Calculated properties

| Compound | Space group | Method | Theoretical least direct gap [eV] | Theoretical band gap with spin-orbit coupling [eV] | Theoretical least direct gap with spin-orbit coupling [eV] |
|---|---|---|---|---|---|
| Ag₂CdGeTe₂Se₂ | C2, No. 5 | GW (G₀W₀@r2SCAN) | 0.71 | 0.62 | 0.62 |
| AgCuIn2Te4 | I-4 | GW (G₀W₀@r2SCAN) | 0.96 | 0.77 | 0.77 |